DFT results

Task: estimate the HSE result for C on O's site next to Y on Al's site in alpha-Al2O3 (space group R-3c) (charge -1, spin 1/2, about C1 symmetry, nucleus: Y with 5 O at 2.07 to 2.29 Å and 1 C at 2.20 Å, part of the defect, 2.2 Å from the atom with the most spin) (remark: the isotropic part lacks core polarization).
Answer: ⁸⁹Y hyperfine A-tensor eigenvalue of smallest magnitude -82.0 MHz, ⁸⁹Y principal hyperfine coupling constant (intermediate in magnitude) -82.2 MHz and largest-magnitude principal component of A(⁸⁹Y) -115 MHz